Benchmark for Bi2O2Se (I4/mmm)

Transverse speed of sound. Calculations give 1.772 km/s with PET-OMAD-S (machine-learned potential), 1.937 km/s with PBE+D3(BJ), 1.898 km/s with PBEsol and 1.683 km/s with r2SCAN. In the lab it is 1637 m/s, or 1.637 km/s.

Young's modulus. Calculations give 81.26 GPa with PET-OMAD-S (machine-learned potential), 74 GPa with r2SCAN, 93.23 GPa with AM05, 91.97 GPa with PBEsol, 66.06 GPa with SevenNet-0 (machine-learned potential), 89 GPa with r2SCAN+rVV10, 77.86 GPa with PET-MAD-S 1.6 (machine-learned potential), 83 GPa with r2SCAN+D4, 66.25 GPa with PW91, 92.3 GPa with PBE+D3(BJ), 50.89 GPa with MACE-MPA-0 (machine-learned potential), 68.24 GPa with PBE and 93.37 GPa with LDA. Experiment gives 59.9 GPa.